First-principles data

## amorphous mixed oxide of indium, gallium and zinc in the atomic proportions 2:3:1, In atom (bonded to 5 O at 1.98 to 2.47 Å), defect-free, quenched sample 6
HSE06 on r²SCAN geometries results
remark: such values missed their lab check, which had only other elements; a learned potential made the glass
quadrupole coupling C_Q of ¹¹⁵In: -427 MHz

## amorphous In-Ga oxide (In:Ga = 2:1), In atom (bonded to 6 O; 3.64 Å from the defect) at an O vacancy holding two H (charge 0; as two H on metals; the missing O was bonded to 2 In and 2 Ga; nearest metals Ga at 2.0 Å, Ga at 2.0 Å, In at 2.6 Å, In at 2.6 Å and Ga at 3.5 Å)
r2SCAN results
remark: such values missed their lab check, which had only other elements; a learned potential made the glass
quadrupole coupling C_Q of ¹¹⁵In: 168 MHz
field-gradient asymmetry η: 0.19

## amorphous InZnO_x (In/Zn = 2/1), In atom (bonded to 5 O; 2.60 Å from the defect) at an O vacancy holding two H (charge +2; as one H on metal and a hydroxyl; the missing O was bonded to 4 In; nearest metals In at 2.1 Å, In at 2.3 Å, In at 2.3 Å, In at 2.7 Å and Zn at 3.7 Å)
LAK on r²SCAN geometries results
remark: such values missed their lab check, which had only other elements; a learned potential made the glass
quadrupole coupling C_Q of ¹¹⁵In: 51 MHz

## amorphous mixed oxide of indium, gallium and zinc in the atomic proportions 3:1:1, In atom (bonded to 6 O; 3.19 Å from the defect) at an O vacancy with one H 3.9 Å away (charge +1; as H on metal; the missing O was bonded to 1 In and 3 Zn; the metals nearest to the vacant site are Zn at 2.0 Å, Zn at 2.1 Å, Zn at 2.4 Å, In at 2.5 Å and In at 3.0 Å)
LAK on r²SCAN geometries results
remark: such values missed their lab check, which had only other elements; a learned potential made the glass
quadrupole coupling C_Q of ¹¹⁵In: -327 MHz

## amorphous In-Zn oxide (In:Zn = 5:1), In atom (bonded to 6 O; 3.83 Å from the defect) at an O vacancy (charge 0; the missing O was bonded to 3 In; nearest metals In at 1.5 Å, In at 1.9 Å, In at 2.7 Å, In at 2.8 Å and Zn at 2.9 Å)
HSE06 on r²SCAN geometries results
remark: such values missed their lab check, which had only other elements; a learned potential made the glass; the sign means little, as η is near 1
quadrupole coupling C_Q of ¹¹⁵In: 184 MHz

## amorphous mixed oxide of indium, gallium and zinc in the atomic proportions 2:1:3, In atom (bonded to 6 O; 3.15 Å from the defect) at interstitial H (charge +1; as a hydroxyl; nearest metals In at 2.6 Å, Ga at 2.6 Å, In at 2.7 Å, In at 3.1 Å and In at 3.2 Å)
LAK on r²SCAN geometries results
remark: such values missed their lab check, which had only other elements; a learned potential made the glass; includes a lasting rearrangement of the glass
quadrupole coupling C_Q of ¹¹⁵In: 262 MHz

## amorphous mixed oxide of indium, gallium and zinc in the atomic proportions 4:1:1, In atom (neighbours O at 2.12, 2.16, 2.19, 2.20 and 2.21 Å; H at 1.80 Å; nearest metal In at 2.96 Å; 1.8 Å from the defect) at an O vacancy holding two H (charge 0; as two H on metals; the missing O was bonded to 4 In; nearest metals In at 2.1 Å, In at 2.2 Å, In at 2.3 Å, In at 2.4 Å and Ga at 3.2 Å)
HSE06 on r²SCAN geometries results
remark: such values missed their lab check, which had only other elements; a learned potential made the glass
quadrupole coupling C_Q of ¹¹⁵In: -186 MHz
field-gradient asymmetry η: 0.31